With rVV10, we obtain for Ti₂Sn₃S₇Se₃ (P3m1, trigonal) a formation energy of -0.8 eV per atom.
Calculations on SrCaMgAsSb (Cmc2₁, orthorhombic) with DD-RSH-CAM yield a calculated smallest direct gap of 1.799 eV.